First-principles data

HfO2 [Pca21], Zr on Hf's site next to a vacancy of O, charge +1, spin 1/2, on the O site with 3 Hf at a mean 2.10 Å, about C1 symmetry, nucleus: Hf with 6 O at 2.03 to 2.18 Å, 3.88 Å from the atom with the most spin / r²SCAN on HSE06 geometries (remark: the electron may be partly the host's own; the isotropic part lacks core polarization) / isotropic component of the ¹⁷⁷Hf hyperfine tensor: 98.2 MHz / ¹⁷⁷Hf anisotropic hyperfine parameter b (A∥ = a + 2b): 7.40 MHz